DFT-r2SCAN run on underdense amorphous InGaZnO₄ of density 5.24 g/cm³, O atom (neighbours Ga at 1.83 Å (which has 4 O), Zn at 1.88 Å (3 O), Zn at 1.90 Å (3 O); 3.28 Å from the defect) at an O vacancy (charge 0; the missing O was bonded to 1 In and 2 Zn; nearest metals In at 1.7 Å, Zn at 1.7 Å, Zn at 2.9 Å, Ga at 3.1 Å and Ga at 3.3 Å) (remark: such values missed their lab check; a learned potential made the glass) finished: oxygen-17 quadrupolar coupling C_Q = 5.48 MHz, EFG asymmetry parameter η = 0.21
B2GP-PLYP-D3(BJ)//ωB97X-D3(BJ) run on gaseous AlMe2(OH), name: hydroxodimethylaluminium (remark: not checked against measurements) finished: vertical ionization energy = 9.93 eV, IP_ad = 9.12 eV
PBEsol ΔSCF on r2SCAN geometries run on beta-Si₃N₄, complex formed by substitutional carbon on the silicon site and substitutional oxygen on the nitrogen site (C_Si–O_N), charge -1, on the N site with 3 Si at 1.73 to 1.74 Å, atom: Si with 1 O at 1.63 Å and 3 N at 1.72 to 1.73 Å, 1.6 Å from the defect (remark: such values missed their lab check; the frozen core may make Si's shifts 10 to 20% too large) finished: Si 2p core-level shift relative to the perfect crystal = -0.23 eV
r2SCAN+rVV10 run on (101̄0) 180° domain wall in wurtzite Al₀.₅₄₆Sc₀.₄₅₄N, zigzag IDB*, single disorder realization, 216 sites finished: lattice parameter a of a single domain = 3.337 angstrom, c-axis lattice parameter (single domain) = 4.922 angstrom
PBE0-D3(BJ)//ωB97X-D3(BJ) run on removal of one bromine atom from an isolated CHBr₂ molecule to leave CHBr (remark: not checked against measurements; a ground state's spin is unsure) finished: BDE(0 K) = 3.28 eV
PBEsol ΔSCF on r2SCAN+rVV10 geometries run on bare (110) face of NiAl, Si atom (bonded to 4 I) of intact adsorbed SiI4, coverage 1.08 × 10¹⁴ cm⁻² (remark: not checked against measurements; at best metastable, as a reacted form is lower; a charge-transfer final state, so the main line may lie higher) finished: XPS chemical shift of Si 2p3/2 vs. Si bonded to 4 I in SiI₄(g) (adsorbate-free surface work function added) = -2.64 eV
DFT-r2SCAN run on amorphous In-Ga-Zn oxide (In:Ga:Zn = 10:1:1), In atom (with a share of the trapped electrons; neighbours O at 2.16, 2.23, 2.33 and 2.55 Å; nearest metal In at 3.20 Å; 3.32 Å from the defect) at interstitial H (charge -1; as a hydroxyl; nearest metals In at 2.5 Å, In at 2.8 Å, In at 2.8 Å, Ga at 2.8 Å and Zn at 2.9 Å) (remark: not checked against measurements; a learned potential made the glass; it may ionize in a larger cell; metals trap two of the electrons, and in HSE06 such forms are almost never as stable as charge +1; includes a lasting rearrangement of the glass; without the cell's charged background, about 0.2 eV higher per unit of positive charge; with the core hole its sign may differ) finished: initial-state chemical shift of the In 1s binding energy from its mean in the defect-free film = 0.15 eV, initial-state indium 1s core-electron binding energy minus that of the same atom without the defect = 0.11 eV
PBE0-D3(BJ)/SMD//B3LYP-D4 run on Ge–Ge bond cleavage by water in the Ge cluster model GeH(OH)₂-GeH₃ in the aqueous phase, in neat water with 3 additional explicit waters, direct route without adduct formation (remark: this method missed its lab check) finished: G(reactant complex) − G(separated reactants) at 25 °C = 8.8 kJ/mol, free-energy barrier from the infinitely separated reactants to the first TS at 25 °C (Ge–O bond formation, Ge–Ge bond rupture and H transfer) = 139.5 kJ/mol, intermediate free energy referenced to the free reactants (bond broken, entering group bonded to the centre, 25 °C) = 127.9 kJ/mol, ΔG(separated reactants → TS2) at 25 °C with 2 H transfers in TS2 = 135.1 kJ/mol, Gibbs free energy of the product complex relative to the separated reactants at 25 °C = 16.5 kJ/mol